{"compound": "tetragonal P42/nmc ZrO2 with In and Ta substituting 3.12% and 3.12% of the cations, respectively", "system": "zero stress, one Zr30InTaO64 special quasirandom structure (SQS)", "method": "DFT-HSE06", "remark": "not checked against measurements", "ε_∞ (mean)": 4.73}